{"compound": "Al1 As1 Ga2 P2", "space_group": "P3m1", "system": "ε_biax = +3.6% in the (0001) plane, all other strains zero", "method": "DFT-r2SCAN", "elastic strain energy [meV per atom]": 32.34, "average of the two in-plane principal stresses (tension taken as positive) [GPa]": 6.382}